DFT results

formula, space group, functional, result
orthorhombic YNiGa₂, Cmmm, r2SCAN meta-GGA, mean Bader effective charge QB of Y 1.72 e; mean Bader effective charge QB of Ni -0.79 e; mean Bader effective charge QB of Ga -0.46 e
orthorhombic Mg₆Au₅Zn, Immm, r2SCAN meta-GGA, mean Bader effective charge QB of Mg 1.61 e; mean Bader effective charge QB of Au -1.79 e; mean Bader effective charge QB of Zn -0.72 e
HfTa2Pd9, I4/mmm, r2SCAN meta-GGA, mean Bader effective charge QB of Hf 1.83 e; mean Bader effective charge QB of Ta 1.59 e; mean Bader effective charge QB of Pd -0.56 e
La3BO3N2, Pnma, r2SCAN meta-GGA, mean Bader effective charge QB of La 2.05 e; mean Bader effective charge QB of B 2.20 e; mean Bader effective charge QB of O -1.43 e; mean Bader effective charge QB of N -2.02 e
Cd2V2O7, C2/m, r2SCAN meta-GGA, mean Bader effective charge QB of Cd 1.43 e; mean Bader effective charge QB of V 2.29 e; mean Bader effective charge QB of O -1.06 e
monoclinic Na₂MgMnO₄, P2/m, r2SCAN+U, mean Bader effective charge QB of Na 0.86 e; mean Bader effective charge QB of Mg 1.74 e; mean Bader effective charge QB of Mn 1.97 e; mean Bader effective charge QB of O -1.36 e
triclinic Ni₅Cu₃Zn₃, P1, r2SCAN meta-GGA, mean Bader effective charge QB of Ni -0.13 e; mean Bader effective charge QB of Cu -0.04 e; mean Bader effective charge QB of Zn 0.25 e
orthorhombic Ca₁₁Zn₄In₉, Cmmm, r2SCAN meta-GGA, mean Bader effective charge QB of Ca 1.30 e; mean Bader effective charge QB of Zn -1.00 e; mean Bader effective charge QB of In -1.15 e